First-principles data

Within r2SCAN+rVV10, FeCrTe4 (P2/m) is found to have a Fe-site μ_spin magnitude (incl. SOC) of 2.50 μ_B and a Cr-site μ_spin magnitude (incl. SOC) of 3.07 μ_B.
Sc2HfCo9 (R-3m) was studied in DFT (r2SCAN), where its Sc-site μ_spin magnitude (incl. SOC) equals 0.38 μ_B, its Hf-site μ_spin magnitude (incl. SOC) equals 0.35 μ_B, its Co-site μ_spin magnitude (incl. SOC) equals 1.67 μ_B and its total spin magnetic moment with spin-orbit coupling equals 11.96 μB per formula unit.
Within r2SCAN+U, KRaUO4 (I4mm) is found to have a U-site μ_spin magnitude (incl. SOC) of 0.81 μ_B.
Ba4UPu3O12 (C2/m) was studied in DFT (r2SCAN), where its U-site μ_spin magnitude (incl. SOC) equals 0.82 μ_B.
Within r2SCAN+rVV10, Ba2YSb2 (Ibam) is found to have an Y-site μ_spin magnitude (incl. SOC) of 0.29 μ_B.
antiperovskite Fe3SnN was studied in DFT (r2SCAN), where its Fe-site μ_spin magnitude (incl. SOC) equals 2.12 μ_B and its total spin magnetic moment with spin-orbit coupling equals 6.47 μB per formula unit.
Fe2Pd2Au (C2/m) was studied in DFT (r2SCAN), where its Fe-site μ_spin magnitude (incl. SOC) equals 3.28 μ_B, its Pd-site μ_spin magnitude (incl. SOC) equals 0.30 μ_B and its total spin magnetic moment with spin-orbit coupling equals 7.04 μB per formula unit.
Within r2SCAN+rVV10, Cs2Ag2NpSe4 (C2/m) is found to have a Np-site μ_spin magnitude (incl. SOC) of 2.93 μ_B.
Within r2SCAN+rVV10, Cs2KYbBr6 (Fm-3m) is found to have an Yb-site μ_spin magnitude (incl. SOC) of 0.76 μ_B.
RaEu2PdO5 (P4/mbm) was studied in DFT (r2SCAN), where its Eu-site μ_spin magnitude (incl. SOC) equals 5.99 μ_B and its total spin magnetic moment with spin-orbit coupling equals 11.95 μB per formula unit.
Within DFT (r2SCAN), KCoNp2S4 (Cmcm) is found to have a Co-site μ_spin magnitude (incl. SOC) of 1.74 μ_B and a Np-site μ_spin magnitude (incl. SOC) of 3.41 μ_B.
Within DFT (r2SCAN), U2Co2In (P4/mbm) is found to have a U-site μ_spin magnitude (incl. SOC) of 1.67 μ_B, a Co-site μ_spin magnitude (incl. SOC) of 0.87 μ_B and a total spin magnetic moment with spin-orbit coupling of 2.77 μB per formula unit.
KMoTeO6 (P-31c) was studied in DFT (r2SCAN), where its Mo-site μ_spin magnitude (incl. SOC) equals 0.43 μ_B.
Within DFT (r2SCAN), CsHgBe2F8 (C2/m) is found to have a Hg-site μ_spin magnitude (incl. SOC) of 0.31 μ_B.
Ti5TaCo6 (Immm) was studied in DFT (r2SCAN), where its Ti-site μ_spin magnitude (incl. SOC) equals 0.19 μ_B, its Co-site μ_spin magnitude (incl. SOC) equals 1.43 μ_B and its total spin magnetic moment with spin-orbit coupling equals 6.44 μB per formula unit.
SrRhPuO6 (P-31c) was studied in r2SCAN+U, where its Pu-site μ_spin magnitude (incl. SOC) equals 1.32 μ_B.
HfVO4 (P2/c) was studied in r2SCAN+U, where its V-site μ_spin magnitude (incl. SOC) equals 0.78 μ_B.
Within DFT (r2SCAN), Gd6OsO12 (R-3) is found to have a Gd-site μ_spin magnitude (incl. SOC) of 6.80 μ_B, an Os-site μ_spin magnitude (incl. SOC) of 0.86 μ_B and a total spin magnetic moment with spin-orbit coupling of 15.85 μB per formula unit.
NaOsO4 (I4_1/a) was studied in DFT (r2SCAN), where its Os-site μ_spin magnitude (incl. SOC) equals 0.27 μ_B.
Within r2SCAN+rVV10, RbLiPuBr5 (C2/c) is found to have a Pu-site μ_spin magnitude (incl. SOC) of 4.63 μ_B and a total spin magnetic moment with spin-orbit coupling of 4.85 μB per formula unit.
Within DFT (r2SCAN), Li3Pu2ZrS6 (C2/m) is found to have a Pu-site μ_spin magnitude (incl. SOC) of 4.65 μ_B, a Zr-site μ_spin magnitude (incl. SOC) of 0.29 μ_B and a total spin magnetic moment with spin-orbit coupling of 10.69 μB per formula unit.
Th4AmO10 (I4/mmm) was studied in DFT (r2SCAN), where its Am-site μ_spin magnitude (incl. SOC) equals 4.66 μ_B and its total spin magnetic moment with spin-orbit coupling equals 4.83 μB per formula unit.
Within DFT (r2SCAN), Ba3Am2O7 (I4/mmm) is found to have an Am-site μ_spin magnitude (incl. SOC) of 4.45 μ_B.
Within DFT (r2SCAN), Ba3PaZr2O9 (P-3m1) is found to have a Pa-site μ_spin magnitude (incl. SOC) of 0.62 μ_B and a total spin magnetic moment with spin-orbit coupling of 0.90 μB per formula unit.